First-principles data

r²SCAN+rVV10 run on Si(001)-(2×1):H surface (termination intact outside the sites involved), band of the rock of SiH3 bonded to Si (2 modes per cell) at the reacting site after the step Si2H6(g) → SiH3* + SiH3* (at the two atoms of one dimer (bare Si and bare Ge)), slab model with a cell area of 2.4 nm² (remark: not checked against measurements; this method's intensities are noisy on Si and Ge, and weak ones by twofold or more; the product may have lower forms) finished: infrared intensity (per cell, field normal to the surface) = 1.3 km/mol